Computed values

When Ba2 Ge1 In1 Pt6 (C2/m, #12) is calculated with r²SCAN, the reflectance (450 nm) is 53 %, the reflectance (550 nm) is 51 %, the reflectance (633 nm) is 52 % and the reflectance (650 nm) is 52 %.

We ran r2SCAN+rVV10 on C7H3OClF2 (P-1, #2) and found that its quadrupole coupling size (Cl) is 59.6 MHz and its highest NQR line (Cl) is 30.3 MHz.

We ran r²SCAN on Cu2 Mg1 Zn2 (R-3m, #166) and found that its volume is 13.7 Å³ per atom.

When C15H8Br2N2 (P-1) is calculated with r2SCAN+rVV10, the nearest neighbours (C–H) is 1.08 Å, the nearest neighbours (C–N) is 1.16 Å, the nearest neighbours (C–C) is 1.38 Å and the nearest neighbours (C–Br) is 1.89 Å.

When Cd1 F6 Zn2 (C2/m, #12) is calculated with r2SCAN shifted to the HSE06 gap, the refractive index at long wavelengths is 1.49, the electronic permittivity is 2.23, the refractive index at 589 nm is 1.50, the birefringence at long wavelengths is 0.011, the birefringence at 589 nm is 0.011 and the Abbe number is 76.

When Pd7 Sb2 Zn1 (I4/mmm, #139) is calculated with r²SCAN, the electrons per atom (filled shells, Sb 5p) is 3.2 and the band centre from the Fermi level (filled shells, Sb 5p) is -4.16 eV.

When Br4 Cs2 I2 Ir1 (I4/mmm, #139) is calculated with r2SCAN+rVV10, the magnetic moment is 0.11 μB per atom.

We ran r²SCAN on In1 Si2 Sr2 (Cmmm, #65) and found that its bulk modulus is 42 GPa.

When Cs2NaYCl6 (Fm-3m) is calculated with HSE06, the computed least direct gap is 6.51 eV and the computed band gap with spin-orbit coupling is 6.47 eV.

We ran r2SCAN+rVV10 on Ce1 Cl8 K1 Na2 (P2/m, #10) and found that its electron density of states mass is 5.2 m_e, its effective density of conduction states at 300 K is 2.9e+20 per cm³, its distance to the next conduction band of its spin is 0.32 eV, its hole mass is 0.39 m_e, its hole density of states mass is 4.4 m_e and its effective density of valence states at 300 K is 2.3e+20 per cm³.

When MgRh2Zn2Ga2 (R-3m) is calculated with r²SCAN, the mean interband ε2 from 800 to 2500 nm is 23.

When Nb2AuAl3 (P63/mmc) is calculated with r²SCAN, the reflectance (450 nm) is 53 %, the reflectance (550 nm) is 55 %, the reflectance (633 nm) is 53 % and the reflectance (650 nm) is 52 %.